Simulation summary

- AlMe3 adsorbed on bare α-Al2O3(0001), coverage 0.73 per nm², reacted: split into AlCH3 (on O) and 2 × CH3 (on Al), 2 Al-C bonds opened: RPBE-D3//r2SCAN+rVV10 (remark: not checked against measurements; counts from the monomer, though the vapour can be largely dimers; other products may be lower) reactive adsorption energy from the gas (negative if exothermic) -4.04 eV